MACE-MPA-0 (machine-learned potential) run on CaTiSb2 (R3m) finished: ΔE_f = -0.6 eV atom⁻¹
RPA@r²SCAN run on Fe4SiGe3 (Im-3m) finished: ΔE_f = 0.0 eV atom⁻¹
MACE-MPA-0 (machine-learned potential) run on Mn-Fe-Ru compound MnFe2Ru (I4/mmm) finished: ΔE_f = 0.1 eV atom⁻¹
LDA run on SnGe3Si6 (Imm2) (remark: doubtful: it includes the strain energy of another functional's geometry) finished: ΔE_f = 0.0 eV atom⁻¹
PET-MAD-S 1.6 (machine-learned potential) run on palladium zinc selenide (Pd5ZnSe) (P4/mmm) finished: ΔE_f = -0.3 eV atom⁻¹
r²SCAN run on yttrium hafnium zirconium nitride (Y4HfZrN6) (C2/m) finished: ΔE_f = -2.0 eV atom⁻¹
PBEsol run on barium cobalt copper oxide (BaCoCu2O4) (P4/mmm) finished: ΔE_f = -1.2 eV atom⁻¹
r²SCAN run on strontium ruthenium cadmium hydride (SrRuCdH6) (R3m) finished: ΔE_f = -0.4 eV atom⁻¹
PBEsol run on lead zinc sulfide (PbZnS2) (Pmn21) finished: ΔE_f = -0.6 eV atom⁻¹
r²SCAN run on strontium scandium hafnium oxide (SrSc2HfO6) (R3) finished: ΔE_f = -3.7 eV atom⁻¹
r²SCAN run on FrCsAgInCl6 (F-43m) finished: ΔE_f = -1.7 eV atom⁻¹
SevenNet-l3i5 (machine-learned potential) run on TiMo2SiC4 (P3m1) (remark: doubtful: it relaxed to a cell whose proportions differ from the given one's by over 8%) finished: ΔE_f = 0.1 eV atom⁻¹
RPA@r²SCAN run on barium titanium tin oxide (Ba2TiSnO6) (Fm-3m) finished: ΔE_f = -3.0 eV atom⁻¹
LDA run on In2Al3As2Sb3 (R3m) finished: ΔE_f = -0.2 eV atom⁻¹
optB88-vdW run on ZrSn3S5Se3 (R3m) (remark: doubtful: it includes the strain energy of another functional's geometry) finished: ΔE_f = -0.7 eV atom⁻¹
vdW-DF run on hafnium titanium vanadium silicide (HfTiVSi6) (Cm) finished: ΔE_f = -0.1 eV atom⁻¹
vdW-DF2 run on Ti-Ta-W compound TiTaW2 (F-43m) (remark: doubtful: it includes the strain energy of another functional's geometry) finished: ΔE_f = 0.0 eV atom⁻¹
r²SCAN+D3(BJ) run on cadmium lanthanum vanadium oxide (CdLa2VO6) (R-3) finished: ΔE_f = -3.0 eV atom⁻¹
PBEsol run on Zr-W-Rh compound Zr2WRh (P4/mmm) finished: ΔE_f = -0.4 eV atom⁻¹
MS1 run on YTaB4 (P6/mmm) finished: ΔE_f = -0.7 eV atom⁻¹
HSE06 run on Mg-Cu-Ag compound Mg4CuAg (P4/mmm) finished: ΔE_f = -0.1 eV atom⁻¹
r²SCAN run on indium gallium aluminum antimonide (InGaAl2Sb4) (Amm2) finished: ΔE_f = -0.2 eV atom⁻¹
vdW-DF-cx run on scandium indium yttrium nitride (Sc2InYN4) (R3m) finished: ΔE_f = -1.5 eV atom⁻¹
SCAN run on Ta-Zn-Al compound Ta2ZnAl (I4/mmm) finished: ΔE_f = -0.2 eV atom⁻¹
r²SCAN+D3(BJ) run on Li-Mg-Hg-Bi compound LiMgHgBi (F-43m) (remark: doubtful: it includes the strain energy of another functional's geometry) finished: ΔE_f = -0.4 eV atom⁻¹
r²SCAN run on CaNiPN (P4/nmm) finished: ΔE_f = -1.1 eV atom⁻¹
MACE-MPA-0 (machine-learned potential) run on Rh-Zn-Al compound Rh2ZnAl (P4/mmm) finished: ΔE_f = -0.8 eV atom⁻¹
PBEsol run on tantalum niobium germanide (Ta2NbGe2) (P4/mbm) finished: ΔE_f = -0.4 eV atom⁻¹
PET-MAD-S 1.6 (machine-learned potential) run on Ti-Mo-Al compound TiMo2Al (Ama2) finished: ΔE_f = -0.3 eV atom⁻¹
SevenNet-0 (machine-learned potential) run on Cd2Pb2SSe3 (P3m1) finished: ΔE_f = -0.5 eV atom⁻¹
MACE-MPA-0 (machine-learned potential) run on AgIn2SnBi (P3m1) finished: ΔE_f = 0.0 eV atom⁻¹
PBEsol run on Ta-Ag-Co compound TaAgCo2 (P4/mmm) finished: ΔE_f = 0.0 eV atom⁻¹